DFT results

With HSE06 on r2SCAN geometries, we obtain for an O atom (bonded to 2 In and 2 Ga; to 1 In and 2 Ga without the defect; 2.50 Å from the defect) at interstitial H (charge -1; as H on metal; nearest metals Ga at 1.6 Å, In at 2.0 Å, Ga at 2.9 Å, Ga at 3.1 Å and Ga at 3.1 Å) in InGaZnO4 (amorphous, low density, 5.24 g/cm³) (remark: such values missed their lab check; a learned potential made the glass; usually not the lowest form at this charge) a ¹⁷O NMR quadrupolar coupling parameter C_Q of -2.11 MHz.